Simulation summary

AcAlF6 (P4/nmm) by r²SCAN+rVV10 -> net moment 0.0 μB per atom
Cs2ZnF4 (Cmcm) by r2SCAN -> energy of formation -2.8 eV per atom
TlBiF6 (P-6m2) by r2SCAN -> volume 12 Å³ per atom
NbPdP8 (P-31c) by r2SCAN -> density 4.63 g/cm³, cohesive energy 4.13 eV/atom, states at Fermi level 0.24 per eV per atom
Cs5GdO4 (C2) by PBE -> energy of formation -1.6 eV per atom
La4NiMn3O12 (C2/m) by r²SCAN+rVV10 -> net moment 0.7 μB per atom
MnZrV2O8 (I-4) by r²SCAN+U -> energy of formation -2.7 eV per atom
K3MnO3 (P-1) by r2SCAN -> largest atomic moment 2.97 μB, magnetisation 0.00 T, lead of parallel spins over the best other order -45 meV per magnetic atom
Cs5BiCrO3 (Cmcm) by r2SCAN -> energy of formation -1.4 eV per atom
KNaHgTe2 (P2/m) by r2SCAN -> volume 35 Å³ per atom
Li8Fe3N6 (Ibam) by r2SCAN -> largest atomic moment 2.97 μB, magnetisation 0.00 T, lead of parallel spins over the best other order -545 meV per magnetic atom
alpha-Ca(BH4)2 (Fddd) by HSE06 -> volume 10 Å³ per atom
FeO (C2/m) by r²SCAN+U -> density 5.74 g/cm³ [experimental value: FeO (wüstite, Fm-3m): density = 5.7 g/cm³]
HgNiS2 (C2/m) by r²SCAN+rVV10 -> volume 19 Å³ per atom
NOCl (Pnma) by HSE06 -> calculated band gap 3.1 eV
Ba3As2S8 (C2/c) by r2SCAN -> net moment 0.0 μB per atom
SrSO4 (I41/amd) by HSE06 -> net moment 0.0 μB per atom
NaV2O4 (Pnma) by r²SCAN+U -> energy of formation -2.4 eV per atom
Cs3Au3SbP (R3m) by r2SCAN -> energy of formation -0.6 eV per atom
Fr2KYCl6 (Fm-3m) by HSE06 -> calculated least direct gap 6.22 eV, density 3.60 g/cm³, energy above competing phases -18 meV/atom
LaGaSb2 (C2221) by r2SCAN -> energy of formation -0.8 eV per atom
Na5NbO5 (C2/c) by HSE06 -> calculated least direct gap 4.18 eV
ordered GeSe0.5S0.5 (Pmn21), gap: HSE06, wavelength: 589, thickness: 500 by r²SCAN+rVV10 with independent particles and HSE06's gap, where absorption reaches 1 per μm (remark: by direct transitions alone, 0.45 eV above the indirect gap) -> photon energy at which absorption reaches 1 per μm 1.95 eV
NbC (P-6m2) by r2SCAN -> shear modulus 130 GPa, Young's modulus 336 GPa [experimental value: NbC (B1, Fm-3m): shear modulus = 188 GPa (300 K); NbC (Fm-3m): Young's modulus = 580 GPa]